DFT results

DFT-HSE06 predicts that interstitial H in Cu2CdGeTe3S in Cm has a (+1/0) level relative to the valence band maximum of 0.74 eV and a (+1/0) level's depth below the conduction band minimum of 0.02 eV.